aluminum(110)/Co2MnSi(110) interface by r2SCAN+rVV10 → W_sep 3.44 J m-2, smallest cross-interface atomic separation 2.38 angstrom, contact potential difference Φ(film) − Φ(substrate) -0.664 eV
Pbca HfO2(010) on P-31m CaSb2O6(10-12), fit 2 by r2SCAN+rVV10 with HSE06 band edges → ΔEv (film relative to the substrate) -0.505 eV, ΔEc (film relative to the substrate) 0.701 eV
P63/mmc Ti2InN(0001) on Fm-3m MgO(100) by r2SCAN+rVV10 → smallest cross-interface atomic separation 2.42 angstrom, interfacial dipole 2.68 eV
lead sesquioxide (10-2)/calcium cyanamide (01-12) heterojunction by r2SCAN+rVV10 with HSE06 band edges → ΔEv (film relative to the substrate) -0.135 eV, ΔEc (film relative to the substrate) -3.00 eV
LaMg3(110)/dicalcium germanide (011) interface by r2SCAN+rVV10 → smallest cross-interface atomic separation 3.10 angstrom, interfacial dipole 1.24 eV
Mg on InAs(110) by r²SCAN → interface energy -0.404 J m-2
gold(111)/hexagonal molybdenum disulfide (0001) interface by r2SCAN+rVV10 → smallest cross-interface atomic separation 2.87 angstrom, interfacial dipole 0.481 eV
hafnium silicate (100)/indium arsenide (110) interface by r2SCAN+rVV10 → W_sep 0.899 J m-2, smallest cross-interface atomic separation 2.26 angstrom, interfacial dipole 0.0853 eV
Fm-3m ZrO2(111) on Pnma SnSe(100) by r2SCAN+rVV10 with HSE06 band edges → ΔEv (film relative to the substrate) -3.10 eV, ΔEc (film relative to the substrate) 0.912 eV
Co2CuGe2 [Pmma] by r²SCAN → largest site-resolved magnetic moment 0.76 μ_B, Js 0.164 T, absolute value of the spin polarization at EF 0.00 %, FM stabilisation energy against the most favourable competing order 8 meV per magnetic atom
Pnma CaZrO3(001) on P-62m SrP(10-10) by r2SCAN+rVV10 → W_sep 1.25 J m-2, smallest cross-interface atomic separation 2.42 angstrom, interfacial dipole -0.327 eV
Y4HfN5 [C2/m], partner: Cu(001) by r2SCAN+rVV10 → r2SCAN+rVV10 work of adhesion Wad with Cu(001) 1.81 J m-2, wetting ratio with the copper (001) surface calculated using r2SCAN with the rVV10 van der Waals correction 0.44, interface energy with Cu(001) (r2SCAN+rVV10) 1.67 J m-2
R-3c Al2O3(01-12) on R-3c AlF3(01-12) by r2SCAN+rVV10 with HSE06 band edges → ΔEv (film relative to the substrate) 2.19 eV, ΔEc (film relative to the substrate) -0.365 eV
trigonal Nb3Fe8Al [P3m1, #156] by r²SCAN → formation energy per atom -0.07 eV per atom
palladium(100)/zinc telluride (100) Schottky contact by r2SCAN+rVV10 with HSE06 band edges (remark: this method failed a lab check: a barrier's change between two metals on one substrate) → n-type SBH 1.70 eV, p-type SBH 0.332 eV
P42/mnm NiF2(100) on P42/mnm TiO2(100) by r2SCAN+rVV10 with HSE06 band edges → ΔEv (film relative to the substrate) -0.685 eV, ΔEc (film relative to the substrate) 1.93 eV
lead(111)/single-layer zirconium nitride chloride junction by r2SCAN+rVV10 with HSE06 band edges (remark: this method failed a lab check: a barrier's change between two contacts, against spectra) → n-type SBH 0.152 eV, p-type SBH 2.73 eV
WSeTe/hafnium nitride iodide van der Waals heterostructure by r2SCAN+rVV10 → interfacial binding energy (Eb) 16.5 meV Å⁻², vdW gap width 3.90 angstrom, interfacial dipole 0.0341 eV
tetragonal LiPd4Cd8 [I4/mmm, #139], element: Li by r2SCAN, harmonic → lowest zone-centre optical mode frequency calculated with r2SCAN (negative if imaginary) -83 cm⁻¹, maximum Γ-point phonon frequency ω_max (r²SCAN, no non-analytic term correction) 225 cm⁻¹, minimum r2SCAN phonon frequency at cell-doubling zone-boundary points (negative if imaginary) -82 cm⁻¹, r²SCAN minimum phonon frequency (negative if imaginary, otherwise set to 0) -83 cm⁻¹, r²SCAN maximum phonon frequency ω_max 225 cm⁻¹
bismuth oxyselenide (103)/IGZO(11-20) heterojunction by r2SCAN+rVV10 with HSE06 band edges → ΔEv (film relative to the substrate) 1.52 eV, ΔEc (film relative to the substrate) -0.513 eV
cobalt aluminide (110)/titanium aluminide (101) interface by r2SCAN+rVV10 → W_sep 3.86 J m-2, smallest cross-interface atomic separation 2.34 angstrom, contact potential difference Φ(film) − Φ(substrate) 0.589 eV
FeNi(100)/cubic gallium nitride (110) interface by r2SCAN+rVV10 → smallest cross-interface atomic separation 1.92 angstrom, interfacial dipole -0.432 eV
AgScO2(01-12)/lead sulfide (100) heterojunction by r2SCAN+rVV10 with HSE06 band edges → ΔEv (film relative to the substrate) -1.60 eV, ΔEc (film relative to the substrate) 1.48 eV
rhodium(III) sulfide (100)/Ba2ZnN2(001) heterojunction by r2SCAN+rVV10 with HSE06 band edges → ΔEv (film relative to the substrate) -0.500 eV, ΔEc (film relative to the substrate) -0.538 eV